Simulation summary

crystal & case & theory & remark & solution energy of Sm taking up bixbyite Sm$_{2}$O$_{3}$ and giving off monoclinic HfO$_{2}$ [eV per Sm] & E$_{vac}$ offset change vs. undoped film (dopant-side face − far face) [eV] \\
\hline
freestanding (-111)-oriented monoclinic HfO$_{2}$ (P21/c) thin film with a thickness of 6 cation layers & clean surfaces, 2 Sm substituting for Hf and 1 O vacancy per 44 Å² cell, dopants in the subsurface (second) cation layer & r2SCAN on r2SCAN+rVV10 geometries & not checked against measurements; includes a move of the O vacancy to the surface & 0.444 & -0.22 \\